Simulation summary

silicon, substitutional Cu, charge -2, spin 1/2, about Cs symmetry, nucleus: Si with 4 Si at 2.36 to 2.37 Å, 3.94 Å from the atom with the most spin, mean of 2 alike
functional: PBEsol on HSE06 geometries
Voronoi spin population of the atom: 0.026 electrons